Ca4Bi6O13 (space group Amm2); DFT-r2SCAN; formation energy per atom: -1.99 eV atom⁻¹
Ta4SiTe4 (space group Pbam); r²SCAN+rVV10; formation energy per atom: -0.57 eV atom⁻¹
hafnium aluminum carbide Hf5Al3C (space group P6_3/mcm); DFT-r2SCAN; formation energy per atom: -0.52 eV atom⁻¹
Sr2Ni9Sn (space group Cmmm); DFT-r2SCAN; formation energy per atom: -0.04 eV atom⁻¹
La3Ir4Ge4 (space group Immm); r²SCAN+rVV10; formation energy per atom: -0.91 eV atom⁻¹
mullite-type Bi2Al4O9; DFT-r2SCAN; formation energy per atom: -2.67 eV atom⁻¹
Ca3Al2TiSi3O13F2 (space group Cc); DFT-r2SCAN; formation energy per atom: -3.40 eV atom⁻¹
lithium manganese oxide Li6Mn15O32 (space group C2/m); r²SCAN+U; formation energy per atom: -1.97 eV atom⁻¹
magnesium aluminum telluride MgAl2Te4 (space group R-3m); rev-vdW-DF2; formation energy per atom: -0.54 eV atom⁻¹
ordered Ga1.75Al0.25Se5 (space group Cm); rev-vdW-DF2; formation energy per atom: -0.41 eV atom⁻¹
orthorhombic strontium monouranate; DFT-PBEsol; formation energy per atom: -3.21 eV atom⁻¹ [measured: formation enthalpy = -1988.4 kJ/mol, or -3.4347 eV/atom (β, 298 K, solution calorimetry)]
intermetallic Ni2Pd (space group I4/mmm); DFT-r2SCAN; formation energy per atom: 0.04 eV atom⁻¹
lithium nickel tantalum oxide Li8NiTa7O24 (space group P1); DFT-r2SCAN; formation energy per atom: -2.57 eV atom⁻¹
Bi8NbSb7O32 (space group P-1); DFT-r2SCAN; formation energy per atom: -1.60 eV atom⁻¹
Ag3NbTe2Se2 (space group Cmm2); r²SCAN+rVV10; formation energy per atom: -0.35 eV atom⁻¹
Ho3P2Se (space group P-3m1); DFT-r2SCAN; formation energy per atom: -2.01 eV atom⁻¹
Zr21Nb7C28N (space group P1), spin-restricted; DFT-r2SCAN; formation energy per atom: -0.89 eV atom⁻¹
OsAl31Sb8As24 (space group Cm); r²SCAN+rVV10; formation energy per atom: -0.43 eV atom⁻¹
MgHgCd2Te4 (space group I-42m); r²SCAN+rVV10; formation energy per atom: -0.55 eV atom⁻¹
hafnium rhodium boride HfRh3B (space group Pm-3m); DFT-r2SCAN; formation energy per atom: -0.82 eV atom⁻¹
Cs2HfF6 (space group P-3m1); DFT-r2SCAN; formation energy per atom: -3.74 eV atom⁻¹
La7Ti8MoSb8O48 (space group P312); r²SCANh; formation energy per atom: -2.77 eV atom⁻¹
intermetallic CaMgZn (space group Amm2); DFT-r2SCAN; formation energy per atom: -0.18 eV atom⁻¹
Li2BaSiTe4 (space group I-42m); HSE06+D3; formation energy per atom: -1.04 eV atom⁻¹